Simulation summary

| Formula | System | Theory | Remark | Result |
|---|---|---|---|---|
| interstitial O at the Σ5 (310)[001] symmetric tilt grain boundary in CsCl-type RhAl | one solute atom per 0.84 nm² | r²SCAN | not checked against measurements | E_seg at the most stable site, relative to a bulk RhAl interstitial site (negative = bound) -3.00 eV |
| polar tetragonal (P4mm) PbZr0.5Ti0.5O3(001) slab between the (001) faces of two short-circuited copper electrodes | 17 cation planes thick, ending in (Zr,Ti)O2, ordered alloy, fcc Cu strained to fit the film, abrupt single-domain model, at the interface that the polarization points away from | r²SCAN+rVV10 | not checked against measurements | surface density of contacts between the film's O and the electrode's Cu 12.6 per nm²; shortest O(film)–Cu(electrode) distance 1.96 angstrom; mean contact distance d(O_film–Cu_electrode) 1.96 angstrom; surface density of contacts between the film's Zr and the electrode's Cu 15.7 per nm²; shortest Zr(film)–Cu(electrode) distance 2.72 angstrom; mean contact distance d(Zr_film–Cu_electrode) 3.14 angstrom |